Calculated properties

RbTlNiO2 (space group Cccm) by r2SCAN → net magnetic moment 0.4 μB/atom